First-principles data

| crystal | theory | R(Mo-I_LG) in the reactant, LG = leaving group [angstrom] | total Wiberg-Mayer bond order to the leaving ligand | relaxed stretching force constant of the bond being broken [N/m] | net charge on the dissociating ligand in the undissociated reactant from Bader analysis [e] | D_e to unrelaxed fragments [kJ/mol] |
|---|---|---|---|---|---|---|
| the gas-phase reaction MoF5I → MoF5 + I | PBE0-D3(BJ) | 2.618 | 1.16 | 178 | -0.20 | 198 |